With r²SCAN, we obtain for VZnAlGa (I-4m2) (1 + 1 superlattice) a calculated band gap of 0.00 eV.
Calculations on a sheet of CrSCl (two layers, parallel, Cl over Cl) with rVV10 (remark: doubtful) yield an ionization energy of 6.44 eV.
With r²SCAN, we obtain for BaSr₂Mg (No. 99) an elastic Debye temperature of 159.1 K.
Calculations on Hf₃Zr₃GeBi₂ (No. 143) ((2,2) superlattice) with PBEsol yield a calculated band gap of 0.00 eV.
Calculations on zincblende cobalt mononitride with SevenNet-0 (machine-learned potential) yield a volume of 9.6 Å³/atom.
Calculations on TmAl3 (Pm-3m) with PBEsol+SOC yield a net magnetic moment of 0.28 μB/atom.
With SevenNet-l3i5 (machine-learned potential), we obtain for SnSiO₄ (No. 65) a formation energy of -2.00 eV/atom.
Calculations on YGe₂ (No. 12) with PBEsol yield a volume of 21.0 Å³/atom.
With r2SCAN-L, we obtain for Cr₂CN (No. 187) ((1,1) superlattice) a reflectance at 589 nm of 63.82 %, a refractive index at 589 nm of 3.616, an extinction coefficient at 589 nm of 4.321, a refractive index at 193 nm of 2.057 and an extinction coefficient at 193 nm of 2.727.
With HISS, we obtain for MgZnS₂ (No. 156) ((3,3) superlattice) a volume of 21.0 Å³/atom.
With mBEEF, we obtain for RbKO2 (Aem2) (1 + 1 superlattice) a median energy of the optical transitions of 10.06 eV.
With BEEF-vdW, we obtain for LaScAg₂Cd₂P₄ (No. 156) ((2,2) superlattice) a formation energy of -0.58 eV/atom.
Calculations on Hf4MnFeIr2 (P4/nmm) (2 + 2 superlattice) with SevenNet-0 (machine-learned potential) yield a volume of 16.7 Å³/atom.
Calculations on Ti₂TaNbC₃ (No. 8) ((1,1) superlattice) with PBEsol yield a volume of 11.7 Å³/atom.
Calculations on Sc₂GeTe (No. 166) with PET-OMat-S (machine-learned potential) yield a shear modulus (Hill average) of 37.54 GPa, a Young's modulus (Hill average) of 94.00 GPa, an elastic constant C11 of 110.3 GPa, an elastic constant C12 of 33.24 GPa, an elastic constant C13 of 45.39 GPa and an elastic constant C33 of 100.0 GPa.
Calculations on LaCl₂I (No. 11) with r²SCAN yield a formation energy of -2.52 eV/atom.
Calculations on CeSeCl (No. 129) with PBEsol yield a largest spin moment on one atom of 0.875 μB.
Calculations on YSeF (yttrium fluoroselenide) (No. 12) with HSE06 yield a formation energy of -3.08 eV/atom.
With r²SCAN, we obtain for La2Ni4InPb (P2/m) (2 + 2 superlattice) a volume of 19.9 Å³/atom.
With sX-LDA, we obtain for AgAuO₂ (No. 10) ((1,1) superlattice) a calculated band gap of 0.51 eV.
With PET-OMat-S (machine-learned potential), we obtain for MgCrN2 (P63/mmc) a shear modulus (Hill average) of 184.8 GPa, a Young's modulus (Hill average) of 441.4 GPa, an elastic constant C11 of 514.8 GPa, an elastic constant C12 of 168.6 GPa, an elastic constant C13 of 74.19 GPa and an elastic constant C33 of 507.7 GPa.
With PBEsol, we obtain for NaCuBrI (No. 156) (remark: doubtful) a hole mass (harmonic mean over directions) of 0.552 m_e.
With AM05, we obtain for Lu₄Sb₂BiAs (No. 166) ((1,1) superlattice) a density of states within about 0.4 eV of the Fermi level of 0.180 states/eV per atom.
With PBEsol, we obtain for LaLuO3 (P2/c) (2 + 2 superlattice) a formation energy of -3.48 eV/atom.